Pd4SrAs2 (Cmmm, No. 65) by DFT-r2SCAN → average Bader volume of Sr 18.1 Å³, average Bader volume of Pd 18.4 Å³, average Bader volume of As 19.4 Å³
Pu2KCl7 (Cmmm, No. 65) by r2SCAN+rVV10 → Pu-site μ_spin magnitude (incl. SOC) 4.52 Bohr magnetons
Sc8Cu2Ga (C2/m) by DFT-r2SCAN → Ga 4p orbital occupancy per atom 2.7, barycentre of the filled part of the Ga 4p band referenced to the Fermi energy -2.23 eV
ScIn2 (Pnma) by DFT-r2SCAN → ε2^inter(0.5 eV) 104, ε2^inter(0.75 eV) 56, ε2^inter(1 eV) 36, ε2^inter(1.25 eV) 28, ε2^inter(1.5 eV) 22, ε2^inter(2 eV) 21